formula & system & method & remark & site-projected s spin magnetisation (PAW sphere) [electrons] & p-orbital spin population in the atom's PAW sphere [electrons] & n$_{d}$↑ − n$_{d}$↓ in the atom's PAW sphere [electrons] \\
\hline
a-InGaZnO$_{4}$ at a low density of 5.53 g/cm³ & Zn atom (neighbours O at 1.88 and 1.98 Å; H at 1.60 Å; nearest metal In at 2.74 Å; 1.6 Å from the defect) at an O vacancy holding one H (charge 0; as H on metal; the missing O was bonded to 2 In, 1 Ga and 1 Zn; nearest metals Zn at 1.6 Å, In at 2.1 Å, In at 2.7 Å, Ga at 3.2 Å and Zn at 3.5 Å) & r²SCAN & a learned potential made the glass; this form is never the stable one in HSE06 & -0.012 & 0.018 & 0.049 \\